{"formula": "Au1 Na2 Sb1", "sg": "#63", "xc": "r2SCAN + SOC", "remark": "The undoped crystal's own electrons and holes change the coefficient by 10 μV/K or more up to 10¹⁹ per cm³ at 600 K and up to 10¹⁹ at 900 K, and the second set's often at heavier doping and lower temperature too. Those values, of which some even have their sign reversed, hang on the gap, and on giving electrons and holes the same relaxation time. r2SCAN usually makes a gap too narrow. HSE06 gives these bands a gap of 0.53 eV", "intrinsic carrier concentration ni at T = 300 K [per cm³]": 8.2e+15, "intrinsic carrier concentration ni at T = 600 K [per cm³]": 1.1e+18, "intrinsic carrier concentration ni at T = 900 K [per cm³]": 8.1e+18}